DFT results

* Ba2GeP4Si [P42/nnm]: r2SCAN theoretical density 3.06 g/cm^3, formation energy with respect to competing phases 288 meV per atom, cohesive energy (E_coh) 3.82 eV/atom
* Mo5N3TiZr2 [P4/mmm]: r2SCAN theoretical density 8.51 g/cm^3, cohesive energy (E_coh) 6.34 eV/atom, DOS(E_F) 0.359 per eV per atom